Computed values

* polar orthorhombic (Pca21) ZrO2 with In on 6.25% of the cation sites and compensating vacancies on 1.56% of the O sites, (001) film at +2% biaxial strain, one quasi-random Zr30In2O63 cell: r²SCAN+rVV10 Q_Bader(In), mean 1.99 e, Q_Bader(Zr), mean 2.69 e, Q_Bader(O), mean -1.34 e